MACE-MPA-0 (machine-learned potential) gives TiTaNb2Co8 (space group R3m, rhombohedral) a C44 of 67.26 GPa, a Hill-averaged Poisson ratio of 0.353, an isotropic aggregate VP of 5.736 km s⁻¹, a transverse sound velocity vt of the polycrystalline aggregate of 2.737 km s⁻¹ and a Debye temperature derived from elastic moduli of 392.8 K.
PBEsol predicts that Co3SeSn2S (space group R3m, rhombohedral) has a N(E) within ~0.2 eV of EF of 0.522 states/eV per atom, a spin polarization ratio near the Fermi energy of 35.35 % and a maximum atom-resolved spin moment of 0.303 Bohr magnetons.
PBEsol predicts that Ag2MnGeTe4 (space group I-42m, tetragonal) (remark: not the ground state) has a magnetic moment of 0.59 μ_B/atom.
PBE+D2 predicts that zirconium disulfide (ZrS2) (space group Fm-3m, cubic) (remark: doubtful: it includes the strain energy of another functional's geometry) has a ΔHf of -1.25 eV atom⁻¹. In the lab, ZrS2 (P-3m1) shows a formation enthalpy of -135.3 kcal/mol, or -1.956 eV/atom (298 K).